Computed values

formula; symmetry; case; method; remark; result
Ta7Mo (100); I4/mmm; 6.9 Å thick film; hybrid DFT (HSE06); -; calculated band gap 0.00 eV
K2SrCr2O8; R-3m; neutral V_{Cr} defect, 26-atom simulation cell; GW (G0W0@r²SCAN); doubtful: the cell's symmetry or starting geometry may have kept it from a lower structure; "calculated widest gap near the Fermi level 4.426 eV; calculated gap between filled and empty levels 4.426 eV"
rock-salt NbC; Fm-3m; Cd substituting for Nb, 1 in 16; DFT (r2SCAN); -; "lattice constant a 4.501 Å; mean distance from the doped site to its 6 nearest neighbours 2.335 Å; change in volume per atom 1.339 %"
Ba6Sr2Pd (111); Fm-3m; 14.4 Å thick film; DFT (r2SCAN); -; "mean distance to the nearest neighbour 3.422 Å; distance between the film's outermost nuclei 10.95 Å; shortest distance between two atoms 3.093 Å"
nickel monoboride (110); I4_1/amd; 6.2 Å thick film; DFT-PBEsol; -; density of states within about 0.2 eV of the Fermi level 0.455 states/eV per atom
brownmillerite Sr2In2O5; Ima2; K_{Sr} defect, K doping level: 12.5%; DFT (r2SCAN); -; "lattice constant a 15.93 Å; lattice constant b 6.106 Å; lattice constant c 5.783 Å; mean distance from the doped site to its 7 nearest neighbours 2.812 Å; change in volume per atom 0.147 %"
YScSe2 (10-10); P-3m1; 9.9 Å thick film; DFT-PBEsol; doubtful; density of states within about 0.2 eV of the Fermi level 0.685 states/eV per atom
Sr2HfSe4; P2_1/m; -; DFT-PBEsol; -; volume 29.4 Å³ per atom
Nb3MoRu2; -; film, in (010) orientation,, approximately 13 Å thick, {110} in cubic notation, with iridium replacing the outermost ruthenium; DFT-PBEsol; -; work function 4.52 eV
MgSc3Zn; -; film, in (010) orientation,, ~10 Å slab cut parallel to {001} of the tetragonal parent structure, with Li occupying the outermost Sc sites; DFT (r2SCAN); -; density of states within about 0.2 eV of the Fermi level 0.702 states/eV per atom
Ni7GaAs2; I4/mmm; -; hybrid DFT (HSE06); -; density of states within about 0.4 eV of the Fermi level 0.279 states/eV per atom
magnesium oxalate; P2_1/c; neutral Cu_{i} defect, 28-atom simulation cell; hybrid DFT (HSE06); -; calculated gap between filled and empty levels 0.000 eV